Crystal & Space group & Case & Theory & Result \\
\hline
Hg4BiNaSe3 & P-43m, no. 215 & - & r2SCAN+rVV10 & crystal density 7.84 g cm⁻³; formation energy with respect to competing phases 260 meV/atom; atomization energy per atom 1.82 eV per atom; total DOS at the Fermi energy 0.02 per eV per atom \\
GaMgCl3 & R-3c, no. 167 & - & hybrid DFT (HSE06) & calculated minimum direct energy gap 4.91 eV; bandgap calculated with spin–orbit coupling (SOC) 4.85 eV \\
Ta4C3 & P4122, no. 91 & - & DFT (r2SCAN) & modulus of elasticity in shear 157 GPa; elastic modulus (E) 394 GPa \\
AgAlO2 & I-42d & (101) surface & DFT (r2SCAN) & surface energy 1.3 J m-2 \\
zinc titanium nitride (ZnTiN2) & Pmc21, no. 26 & - & DFT (r2SCAN) & bulk modulus K 174 GPa \\
Al3YN4 & Cmc21, no. 36 & - & DFT (r2SCAN) & crystal density 4.14 g cm⁻³; formation energy with respect to competing phases 123 meV/atom; atomization energy per atom 5.85 eV per atom \\
MoZn3O5 & Pca21, no. 29 & - & DFT (r2SCAN) & crystal density 6.18 g cm⁻³; formation energy with respect to competing phases 54 meV/atom; atomization energy per atom 4.45 eV per atom; total DOS at the Fermi energy 0.06 per eV per atom \\
VMn2Te5 & P-1, no. 2 & - & r2SCAN+rVV10 & E_f -0.5 eV per atom \\